Calculated properties

crystal  space group  system  theory  remark  C<sub>Q</sub>(¹¹⁵In) [MHz]  η<sub>EFG</sub>  atomic spin population (Voronoi partitioning) [electrons]  p contribution to the site's PAW-sphere spin magnetisation [electrons]  N<sub>d</sub>↑ − N<sub>d</sub>↓ in the atom's PAW sphere [electrons]
bixbyite In<sub>2</sub>O<sub>3</sub>  Ia-3, #206  indium-site gallium next to oxygen-site nitrogen, charge +3, spin 1, on the In site with 6 O at a mean 2.19 Å, about C1 symmetry, nucleus: In with 6 O at 2.09 to 2.48 Å, 3.36 Å from the atom with the most spin  HSE06 hybrid DFT  the ground state is unsure  294  0.04  0.006  0.002  0.003